First-principles data

Mg₂BaAs₂ (I4/mmm, tetragonal) by DFT (r2SCAN) => calculated direct band gap 1.44 eV
SbAsO₃ (R3m, rhombohedral) by hybrid DFT (HSE06) => calculated direct band gap 4.45 eV, volumetric mass density 3.70 g cm⁻³
Cd₂O₃H₂ (P3̄m1, trigonal) by hybrid DFT (HSE06) => calculated direct band gap 2.20 eV
Mg₄RbSb₃ (P4/mmm, tetragonal) by hybrid DFT (HSE06) => calculated direct band gap 1.58 eV
K2Ag2SnTe4 (Fmm2) by hybrid DFT (HSE06) => calculated direct band gap 0.99 eV
HoCuGeCl6 (R3) by hybrid DFT (HSE06) (remark: 4f levels left out) => calculated direct band gap 3.91 eV
GeBr·H2O (Cm) by hybrid DFT (HSE06) => calculated direct band gap 0.72 eV
LuGeF₇ (P2₁, monoclinic) by hybrid DFT (HSE06) => calculated direct band gap 8.28 eV
Hf₂CN₄ (P3̄m1, trigonal) by hybrid DFT (HSE06) => calculated direct band gap 3.87 eV
stillwellite-type strontium borophosphate by hybrid DFT (HSE06) => calculated direct band gap 7.43 eV
Al₃ScMgSiN₆ (P2₁, monoclinic) by hybrid DFT (HSE06) => calculated direct band gap 3.89 eV
HfOBr2 (Immm) by hybrid DFT (HSE06) => calculated direct band gap 3.64 eV